Calculated properties

DFT (r2SCAN) predicts that a pair made of the H interstitial and C incorporated on the Si sublattice in β-Si₃N₄ [P6₃/m, #176] (q = +1) (remark: such values missed their lab check) has an initial-state Si 2p binding-energy shift from the perfect crystal (one atom 3.2 Å from the defect's centre) of 0.97 eV, an initial-state Si 2p binding-energy shift from the perfect crystal (one atom 3.3 Å from the defect's centre) of 0.77 eV and an initial-state Si 2p binding-energy shift from the perfect crystal (one atom 3.5 Å from the defect's centre) of 0.70 eV.
PBEsol on HSE06 geometries gives Ti on Hf's site (charge -4; spin moment 2 μB; at the interface; nearest its centre are Ti at 0.0 Å, O at 2.1 Å and O at 2.2 Å) in a stack of a-HfO₂ on a-SiO₂ (remark: atoms' shifts narrowly missed their lab check; one small model of the interface; includes a wider rearrangement of the stack; atoms move off their sites) an initial-state Si 2p binding-energy shift caused by the defect (one atom 3.6 Å from the defect's centre, the higher in value of 2 sorts there) of -0.78 eV, an initial-state Hf 4f binding-energy shift caused by the defect (one atom 3.6 Å from the defect's centre) of -0.54 eV, an initial-state O 1s binding-energy shift caused by the defect (one atom 3.6 Å from the defect's centre, the lower in value of 2 sorts there) of -1.55 eV and an initial-state O 1s binding-energy shift caused by the defect (one atom 3.6 Å from the defect's centre, the higher in value of 2 sorts there) of -0.52 eV.
scalar-relativistic CCSD(T) predicts that an isolated neutral Mn–Bi atom pair (lowest state found, classical two-body scattering using the repulsive portion of V(R), COM collision energy) (remark: not checked against measurements; less sure, as one determinant describes the pair poorly) has a momentum-transfer cross section (at 100 eV) of 4.98 Å², a momentum-transfer cross section (at 300 eV) of 3.09 Å², a momentum-transfer cross section (at 1000 eV) of 1.68 Å² and a momentum-transfer cross section (at 3000 eV) of 0.916 Å².
r2SCAN+rVV10 gives a freestanding (100)-oriented Hf₀.₅Zr₀.₅O₂ thin film 6 cation layers thick, cut from the ferroelectric orthorhombic Pca2_1 phase (c-axis polarization, plane-by-plane Hf/Zr alternation, top and bottom each with 2 NH in place of O per 26 Å² cell) (remark: not checked against measurements; sensitive to the arrangement of H) a vacuum level at the polarization's positive face minus that at its negative face of -0.17 eV and a change in ionisation energy from the bare film (from the bulk band edge, mean of both faces) of -1.98 eV.